First-principles data

[TM] NiSbO2 (C2221), (110) surface, 8.8 Å film: N(E) within ~0.2 eV of EF = 0.146 states/eV per atom, spin polarization P close to the Fermi level = -72.71 %, largest on-site spin moment = 0.946 Bohr magnetons
[r²SCAN+SOC] LaY4 (R-3m), (10-11) surface, 9.2 Å film: N(E) within ~0.2 eV of EF = 1.885 states/eV per atom
[HSE06] NbCuAl (#107), (1 0 0) surface, 5.7 Å thick film: N(E) within ~0.2 eV of EF = 0.319 states/eV per atom
[HISS] Ti₄MoN₄ (#87), (1 0 0) surface, 13.2 Å thick film: N(E) within ~0.2 eV of EF = 0.331 states/eV per atom
[HSE12s] Ti₂NiAl₃ (#194), (10-10) surface, 4.4 Å thick film: N(E) within ~0.2 eV of EF = 0.373 states/eV per atom, spin polarization P close to the Fermi level = -4.18 %, largest on-site spin moment = 1.115 Bohr magnetons
[PBEsol] Hf2MnRh (P4/mmm), (110) surface, 6.7 Å film: N(E) within ~0.2 eV of EF = 0.948 states/eV per atom, spin polarization P close to the Fermi level = -46.74 %, largest on-site spin moment = 2.119 Bohr magnetons
[vdW-DF-C09] Mg₂TiAu₃ (#123), (1 1 0) surface, 4.5 Å thick film: N(E) within ~0.2 eV of EF = 0.800 states/eV per atom, spin polarization P close to the Fermi level = 14.75 %, largest on-site spin moment = 1.135 Bohr magnetons
[HSE06] Y₆P₅As (#12), (0 1 0) surface, 17.9 Å thick film: N(E) within ~0.2 eV of EF = 0.090 states/eV per atom